Calculated properties

r²SCAN predicts that AlFe4Si3 [P4/mmm, #123] has a r2SCAN Drude scattering time τ of electrons at 300 K, including any SOC correction of 54.3 fs, a ρ_ph(77 K) from Ziman's formula (r2SCAN, with any SOC correction) of 0.26 uOhm cm, a ħω_p (r2SCAN, incl. any SOC correction) of 4.64 eV, a r2SCAN phonon-limited temperature coefficient of resistivity α at 300 K with any correction for spin-orbit coupling of 0.443 % per K, a ρ_max/ρ_min over directions (r2SCAN, SOC-corrected where applicable) of 1.12 and a ρ_ph(300 K) along the best-conducting direction (r2SCAN, SOC-corrected where applicable) of 4.04 uOhm cm.